{"compound": "TbNbO4", "space_group": "C2/c", "method": "PBEsol", "E_f [eV/atom]": -3.19}
{"compound": "Bi2 In2 S1 Se1 Te4", "space_group": "Cm", "method": "r²SCAN", "remark": "doubtful: it includes the strain energy of another functional's geometry", "E_f [eV/atom]": -0.36}
{"compound": "F6 Li1 Pd1 Rb1", "space_group": "P312", "method": "r2SCAN+D3(BJ)-ATM", "E_f [eV/atom]": -2.30}
{"compound": "Cu5 Sc1", "space_group": "P6/mmm", "method": "PET-MAD-S 1.6 (machine-learned potential)", "E_f [eV/atom]": -0.15}
{"compound": "Co1 Cu1 Ni2", "space_group": "R-3m", "method": "PBEsol", "E_f [eV/atom]": 0.01}
{"compound": "Ru4 Si3 Ti1", "space_group": "Pmmm", "method": "PBEsol", "E_f [eV/atom]": -0.77}
{"compound": "Br6 Li2 U1", "space_group": "C2/m", "method": "r²SCAN", "E_f [eV/atom]": -1.82}
{"compound": "Ca1 Cu1 Pd3 Zn2", "space_group": "Fmm2", "method": "PET-OMAD-S (machine-learned potential)", "E_f [eV/atom]": -0.45}
{"compound": "ordered Rb0.5K0.5Au", "space_group": "Amm2", "method": "LDA", "remark": "doubtful: it includes the strain energy of another functional's geometry", "E_f [eV/atom]": -0.15}
{"compound": "Co4 Ga1", "space_group": "I4/m", "method": "optPBE-vdW", "E_f [eV/atom]": -0.05}
{"compound": "Ag2 La2 O5", "space_group": "C2/m", "method": "HSE06", "remark": "doubtful: it includes the strain energy of another functional's geometry", "E_f [eV/atom]": -1.88}
{"compound": "MgZr2In", "space_group": "I4/mmm", "method": "PBEsol", "E_f [eV/atom]": -0.21}
{"compound": "Mn1 Pb1 Sn1 Zr6", "space_group": "P-6", "method": "optPBE-vdW", "E_f [eV/atom]": -0.28}
{"compound": "Ga2 Lu1 Ni1", "space_group": "Cmcm", "method": "optB88-vdW", "remark": "doubtful: it includes the strain energy of another functional's geometry", "E_f [eV/atom]": -0.63}
{"compound": "Ag4 As2 Ba1", "space_group": "P4_2/mnm", "method": "HSE06", "remark": "doubtful: it includes the strain energy of another functional's geometry", "E_f [eV/atom]": -0.41}
{"compound": "Ag3 Mg4 Rh2", "space_group": "P-3m1", "method": "PET-OMAD-S (machine-learned potential)", "E_f [eV/atom]": -0.27}
{"compound": "RbHI2", "space_group": "I4/mcm", "method": "PBEsol", "E_f [eV/atom]": -0.95}
{"compound": "Mo6 Nb1 W3", "space_group": "P2_1/m", "method": "SevenNet-l3i5 (machine-learned potential)", "E_f [eV/atom]": -0.06}
{"compound": "Al4 La1 Sc1", "space_group": "F-43m", "method": "r²SCAN", "E_f [eV/atom]": -0.47}
{"compound": "As1 Ta1 Te1", "space_group": "Immm", "method": "r²SCAN", "E_f [eV/atom]": -0.38}
{"compound": "Ag3 Cl4 Li1", "space_group": "I-42m", "method": "HSE06", "E_f [eV/atom]": -0.95}
{"compound": "Ga1 Hf1 Ti1 Zn1", "space_group": "I-4m2", "method": "r²SCAN", "E_f [eV/atom]": -0.36}
{"compound": "Cu1 Nb2", "space_group": "P4/nmm", "method": "PET-OMat-S (machine-learned potential)", "E_f [eV/atom]": 0.06}
{"compound": "Ca3 N8 Na1 Ta4", "space_group": "R-3m", "method": "PET-MAD-S 1.6 (machine-learned potential)", "E_f [eV/atom]": -1.39}
{"compound": "Pd3B2", "space_group": "R-3c", "method": "r²SCAN", "E_f [eV/atom]": -0.15}
{"compound": "Cu2 Ge1 S2 Se2 Zn1", "space_group": "Pmn2_1", "method": "vdW-DF3-opt1", "remark": "doubtful: it includes the strain energy of another functional's geometry", "E_f [eV/atom]": -0.43}
{"compound": "Pd2 Pt2 Sn1", "space_group": "C2/m", "method": "PBEsol", "E_f [eV/atom]": -0.35}
{"compound": "Ca2 O4 V1", "space_group": "Pbam", "method": "r2SCAN+D3(BJ)-ATM", "E_f [eV/atom]": -3.09}
{"compound": "BeCdZn2S4", "space_group": "Cm", "method": "r²SCAN", "E_f [eV/atom]": -0.94}
{"compound": "Cd1 Se1", "space_group": "Pmmn", "method": "HSE06", "E_f [eV/atom]": -0.69, "expt.": "Cd1 Se1 (α, P63mc): formation enthalpy = -136.4 kJ/mol (298.15 K, emf)"}
{"compound": "ordered Mg0.25Hg0.75Te", "space_group": "R3m", "method": "OFR2", "remark": "doubtful: it includes the strain energy of another functional's geometry", "E_f [eV/atom]": -0.34}
{"compound": "Co1 P1 Te1", "space_group": "P2_13", "method": "HSE06", "remark": "doubtful: it includes the strain energy of another functional's geometry", "E_f [eV/atom]": -0.29}